Calculated properties

Crystal & Space group & System & Theory & Remark & ⁶⁹Ga principal hyperfine coupling constant (smallest in magnitude) [MHz] & Intermediate-magnitude principal value of the ⁶⁹Ga hyperfine tensor [MHz] & Gallium-69 hyperfine parameter along the principal axis of strongest coupling [MHz] \\
\hline
wurtzite GaN & P63mc & Cd on Ga's site next to Cd on Ga's site, charge -1, spin 1/2, about Cs symmetry, nucleus: Ga with 4 N at 1.89 to 1.95 Å, 1.89 Å from the atom with the most spin, mean of 2 alike & HSE06 hybrid DFT & the isotropic part lacks core polarization & -80.4 & -81.5 & -85.3 \\
beta-Ga2O3 & C2/m & Si on Ga's site next to Zn on Ga's site, charge +1, spin 1/2, on the Ga site with 4 O at a mean 1.84 Å and the Ga site with 4 O at a mean 1.84 Å, about C1 symmetry, nucleus: Ga with 6 O at 1.93 to 2.07 Å, 2.03 Å from the atom with the most spin & HSE06 hybrid DFT & the isotropic part lacks core polarization & -48.6 & -48.9 & -49.3 \\